Computed values

We ran HSEsol on the (010) surface plane of Al2In2PSb3 (Cm, No. 8) (6.6 Å film) and found that its theoretical smallest valence-to-conduction band gap at the same k-point is 0.856 eV.
We ran HISS on the (010) surface plane of CuLi4NCl2 (Immm, No. 71) (14.7 Å film) and found that its theoretical smallest valence-to-conduction band gap at the same k-point is 2.085 eV.
When the (100) surface plane of TlCs2Cl5 (I4mm, No. 107) (7.7 Å film) is calculated with HSE06 hybrid DFT, the theoretical smallest valence-to-conduction band gap at the same k-point is 3.833 eV.
We ran MS0 on a 2D slab of In2SiS3 (P-1, No. 2) (3 layers) and found that its theoretical smallest valence-to-conduction band gap at the same k-point is 2.143 eV.